DFT results

Ga3Pt4YLa2 (C222), neutral Ga-on-Pt antisite defect (site 3 of 3), 30-site supercell, all Δμ = 0 relative to the elemental phases / rev-vdW-DF2 (remark: doubtful: it includes the strain energy of another functional's geometry) / ΔE_f: 1.4 eV
CaMgRu2O6 (P312) / LDA+SOC (remark: not the ground state) / magnetization M: 0.0 μB per atom
Cr4InAlC2 (P-6m2), (11-20) surface, 7.2 Å film / r²SCAN (remark: doubtful) / magnetization M: 0.8 μB per atom
Ag3PSe4(100) surface (Pmn2_1), thickness t = 11.8 Å / r²SCAN / calculated lowest direct band-gap energy E_dir: 1.389 eV
Mn4Sc4SiGe3 (Pm) / r²SCAN (remark: not the ground state) / cell volume per atom: 17 A^3/atom
CrW5N6 (P3m1), neutral W-on-Cr antisite defect, supercell of 48 atoms / HSE06 / net spin magnetization integrated over the cell: 8.866 Bohr magnetons / maximum local spin moment: 1.973 Bohr magnetons
LiNi2P2 (I4/mmm), Cd substituting for Li, 1 in 5 / PBEsol / near-Fermi-level density of states (DOS, window half-width ≈ 0.4 eV): 0.488 states/eV per atom
Ga2AsBi(110) surface (I-42d), thickness t = 14.9 Å / PBEsol / electron affinity χ: 4.2 eV